Simulation summary

[ωB97X-D3(BJ)] gaseous MgH(NH2)⁺, doublet, cation of: amidohydridomagnesium: zero-point energy = 0.767 eV, harmonic wavenumber of the lowest-frequency vibration = 193 1/cm, ω_max (harmonic) = 3517 1/cm
[optB88-vdW//rev-vdW-DF2] surface reaction NH2* + O* ⟶ NH* + OH* on the Co(0001) slab (remark: not checked against measurements): energy change of the surface reaction, each species adsorbed on its own = -0.13 eV
[r²SCAN+rVV10//rev-vdW-DF2] the reaction SiCl3I* → SiCl3* + I* on Si-terminated CoSi2(111) (remark: the same calculation in rev-vdW-DF2 missed its lab check): activation energy from the adsorbed reactant = 0.48 eV, ETS − E(gas-phase reactant) = -0.02 eV
[rev-vdW-DF2] atomic Cl coadsorbed with 23.2 preadsorbed B atoms per nm² on Mo(110), 1.12 nm² cell: smallest bond length between Cl of the adsorbate and B of the surface = 1.79 Å
[r2SCAN meta-GGA] RuAl in Pm-3m, no. 221: Bader charge of Ru (on the site beside 8 Al and 6 Ru) = -2.04 e, Bader charge of Al (on the site beside 8 Ru and 6 Al) = 2.04 e
[optB88-vdW//r²SCAN+rVV10] clean Ru(0001) surface, RuO4 adsorbed on a full inhibitor layer of benzotriazole (bound by benzotriazole → C6H5N3*; 1.9 per nm²), 1.57 nm² cell (remark: not checked against measurements): molecular adsorption energy (negative if bound) = -3.67 eV
[r²SCAN with semicore states] amorphous Ga-Zn oxide (Ga:Zn = 2:1), O atom (bonded to 2 Ga and 1 Zn at 1.84 to 2.01 Å), defect-free, quenched sample 2 (remark: such values missed their lab check; a learned potential made the glass): ¹⁷O quadrupole coupling constant (C_Q) = 5.41 MHz
[HISS] F on O's site in amorphous In-Ga-Zn oxide (In:Ga:Zn = 3:1:1), at an O site originally bonded to Zn at 1.96 Å, Zn at 2.06 Å, In at 2.08 Å, Zn at 2.14 Å (remark: a learned potential made the glass; not checked against measurements; one site in one model; the ion has left its site, so it's more like an interstitial near a neutral vacancy): E_CBM - E(+/-) = -0.63 eV
[r²SCAN ΔSCF] alpha-quartz SiO2 in P3221, Zr on Si's site next to interstitial H, charge +1, atom: Zr with 4 O at 1.91 to 2.13 Å, part of the defect (remark: such values missed their lab check, which had only other elements): Zr 3d BE shift referenced to the zirconium-on-silicon defect with charge 0 = 1.59 eV, initial-state contribution to the Zr 3d core-level shift relative to substitutional Zr on the Si site in charge state 0 = 1.65 eV, core-hole screening contribution to the Zr 3d binding-energy shift with respect to substitutional Zr_Si with charge 0 = -0.06 eV
[PBEsol with a finer k-mesh on r²SCAN+rVV10 geometries] a shorted capacitor of wurtzite Al0.67Sc0.33N (0001) between Co-ended CoAl(001) electrodes, 8 cation planes thick, ordered alloy with zigzag chains of the rarer cation, CsCl-type CoAl strained to fit the film, abrupt single-domain model (remark: the same calculation in HSE06 missed its lab check; sensitive to spin): electron injection barrier at the electrode from which the polarization points away = 1.33 eV, conduction-band offset from the electrode Fermi level (P toward the interface) = 0.30 eV, Φp (P pointing away from the interface) = 1.18 eV, Φp (P pointing toward the interface) = 2.21 eV
[r²SCAN+rVV10//rev-vdW-DF2] reaction Ir(EtCp)(chd)(g) + 13 HCOOH(g) → Ir(s) + 26 CO(g) + 43/2 H2(g), chd: 1,3-cyclohexadiene (remark: this method missed its lab check, putting depositions too far uphill): ΔE_elec of reaction = 34.64 eV, reaction free energy at 200 °C with each gas at 1 bar = 6.73 eV, reaction free energy at 300 °C with each gas at 1 bar = 2.09 eV, reaction free energy at 400 °C with each gas at 1 bar = -2.59 eV
[ωB97M-V/SMD//B3LYP-D4] first intermediate in the aqueous cleavage of the Si-N bond of SiF3-NHSiH3 (a cluster model of silicon nitride) by H3PO4 with H3O⁺, 3 further explicit waters, etchant at 1 mol/L, its parts already together, associative path; at this point: adduct: WBI(Si–N_leaving) = 0.81, q_IAO(central Si) = 1.97 e, leaving N atom charge (IAO) = -1.20 e, Wiberg bond index (WBI) for the new Si-O bond = 0.44